First-principles data

SCAN+rVV10 predicts that CsRb2InBr2Cl2 (space group P2/m, No. 10) (remark: doubtful: the cell and its end members may not have kept one structure) has an enthalpy of mixing ΔH_mix from the P2/m end members CsRb2InBr4 and CsRb2InCl4 of 15.57 meV/atom.
PBEsol predicts that CsRb2InBrCl3 (space group Pm, No. 6) (remark: doubtful: the cell and its end members may not have kept one structure) has an enthalpy of mixing ΔH_mix from the P2/m end members CsRb2InBr4 and CsRb2InCl4 of 5.604 meV/atom.